At the PBE level, SbAsFeGaO6 (space group R3) (2 + 2 superlattice) (remark: not the ground state) shows a ΔEf of -1.28 eV atom⁻¹.

According to AM05, Ge₂NbSi₂TaTi₂ (space group Pmm2) ((1+1) SL) has a ΔEf of -0.43 eV atom⁻¹.

At the PBEsol level, NbPbS2 (space group P63/mmc) shows a ΔEf of -0.99 eV atom⁻¹.

According to PBEsol, Ga4SbPAs2 (space group Pc) (2 + 2 superlattice) has a ΔEf of -0.26 eV atom⁻¹.

According to rev-vdW-DF2, a sheet of NbS2 has a ΔEf of -1.13 eV atom⁻¹.

According to PBEsol, GeO₄Zr (space group Pc) (remark: doubtful: it includes the strain energy of another functional's geometry) has a ΔEf of -2.62 eV atom⁻¹.

At the PBEsol level, Cd₃S₂Te₂Zn (space group Pm) (remark: doubtful: it includes the strain energy of another functional's geometry) shows a ΔEf of -0.48 eV atom⁻¹.

According to r2SCAN, BiLa₂O₂ (space group I4/mmm) has a ΔEf of -2.98 eV atom⁻¹.

At the PBEsol level, La2MnCoGe2 (space group P-4m2) (remark: doubtful) shows a ΔEf of -0.56 eV atom⁻¹.

At the rev-vdW-DF2 level, MoNbSSeTe₂ (space group P3m1) ((1+1) SL) shows a ΔEf of -0.60 eV atom⁻¹.

According to PET-OMat-S (machine-learned potential), AuNiPdSn (space group P3m1) has a ΔEf of -0.09 eV atom⁻¹.

At the LDA level, CHfNZr (space group P3m1) ((2+2) SL) (remark: doubtful: it includes the strain energy of another functional's geometry) shows a ΔEf of -1.43 eV atom⁻¹.

At the optB88-vdW level, GeSi₃Ta₂Ti₂ (space group Pm) (remark: doubtful: it includes the strain energy of another functional's geometry) shows a ΔEf of -0.27 eV atom⁻¹.

According to LDA, BrIP₂Zn₄ (space group P3m1) ((2+2) SL) has a ΔEf of -0.41 eV atom⁻¹.

According to PBEsol, L12-ordered Fe₃Pt has a ΔEf of -0.04 eV atom⁻¹.

At the PET-OMAD-S+D3(BJ) (machine-learned potential) level, an ultrathin sheet of BiScSe₂Te shows a ΔEf of -0.74 eV atom⁻¹.